{"compound": "ZrCoGe3", "space_group": "Pbcm, no. 57", "method": "r2SCAN meta-GGA", "absolute value of the nuclear quadrupole coupling constant of cobalt [MHz]": 12.6, "highest-frequency Co NQR line [MHz]": 2.42}
{"compound": "C12H10Co2O11S2", "space_group": "C2/c, no. 15", "method": "r2SCAN+rVV10", "absolute value of the nuclear quadrupole coupling constant of sulfur [MHz]": 26.1, "highest-frequency S NQR line [MHz]": 13.4}
{"compound": "CsKIrF6", "space_group": "P312", "method": "r2SCAN meta-GGA", "absolute value of the nuclear quadrupole coupling constant of potassium [MHz]": 3.59, "highest-frequency K NQR line [MHz]": 1.79, "Vzz(F) [×10²¹ V/m²]": 16.6, "EFG asymmetry parameter η at the F site": 0.23}
{"compound": "CaCoBN", "space_group": "P4/nmm, no. 129", "method": "r2SCAN meta-GGA", "absolute value of the nuclear quadrupole coupling constant of cobalt [MHz]": 36.1, "highest-frequency Co NQR line [MHz]": 7.73, "Vzz(B) [×10²¹ V/m²]": -2.33, "EFG asymmetry parameter η at the B site": 0.00, "absolute value of the nuclear quadrupole coupling constant of boron [MHz]": 2.29, "highest-frequency B NQR line [MHz]": 1.14}